DFT results

r2SCAN run on MnAsSe4, Ti substituting for Mn in a sheet, 25% Ti finished: density of states within about 0.4 eV of the Fermi level = 0.288 states/eV per atom, spin polarisation near the Fermi level = 0.85 %, net spin moment of the cell = 7.01 μB, largest spin moment on one atom = 3.137 μB
HSE06 run on Ca3Ge2Ni7 [R-3m, no. 166] finished: density of states within about 0.4 eV of the Fermi level = 0.366 states/eV per atom
PBEsol run on Ag2Mo5 [I4/mmm, no. 139], Mo_{Ag}⁰, supercell size: 35 atoms finished: density of states within about 0.4 eV of the Fermi level = 0.742 states/eV per atom
HSE06 run on Nb7V [I4/mmm, no. 139], Zr_{V}, substituted fraction x = 1/4 finished: density of states within about 0.4 eV of the Fermi level = 1.210 states/eV per atom
HSE06 run on AlAuCu [Ama2, no. 40], Pd_{Au}, substituted fraction x = 1/12 finished: density of states within about 0.4 eV of the Fermi level = 0.223 states/eV per atom
r2SCAN-L run on Al8LaSc3 [P3m1, no. 156], Hf_{Sc} (next to 12 Al, 1 La and 3 Sc), substituted fraction x = 1/9 finished: density of states within about 0.4 eV of the Fermi level = 0.557 states/eV per atom
HSE06 run on CaCu3S3 [R-3, no. 148], Pb_{Ca}, substituted fraction x = 1/4 finished: density of states within about 0.4 eV of the Fermi level = 0.433 states/eV per atom
v2-sregTM run on CN4Nb3Ti2 [P-6m2, no. 187] finished: density of states within about 0.4 eV of the Fermi level = 0.483 states/eV per atom
PBEsol run on Ni2SbSn [Pmmn, no. 59], Cd_{Sb}, substituted fraction x = 1/8 finished: density of states within about 0.4 eV of the Fermi level = 0.487 states/eV per atom
r2SCAN run on SiZr2 [I4/mcm, no. 140], Cr_{Si}, substituted fraction x = 1/8 finished: density of states within about 0.4 eV of the Fermi level = 0.770 states/eV per atom
r2SCAN+SOC run on Pt6PdSn [P4/mmm] finished: density of states within about 0.4 eV of the Fermi level = 0.924 states/eV per atom
r2SCAN run on BiTi3 [C2, no. 5], Bi_{Ti}⁰ (14-fold site), supercell size: 32 atoms finished: density of states within about 0.4 eV of the Fermi level = 0.938 states/eV per atom
PBEsol run on Cr2Fe5 [I4/mmm, no. 139] finished: density of states within about 0.4 eV of the Fermi level = 0.995 states/eV per atom, spin polarisation near the Fermi level = 20.67 %, largest spin moment on one atom = 2.335 μB
r2SCAN-L run on Ta4AlC3 [P63/mmc], Au substituting for Ta (6-fold site), 12.5% Au finished: density of states within about 0.4 eV of the Fermi level = 0.325 states/eV per atom
HSEsol run on C2P2TiV3 [P3m1, no. 156], v_{V}⁰ (site 2 of 3), supercell size: 32 atoms finished: density of states within about 0.4 eV of the Fermi level = 0.292 states/eV per atom
HSE06+D3(BJ) run on S8Sn2TiZr [P2/m, no. 10], Te_{S} (next to 2 Sn and 1 Zr), substituted fraction x = 1/16 finished: density of states within about 0.4 eV of the Fermi level = 0.095 states/eV per atom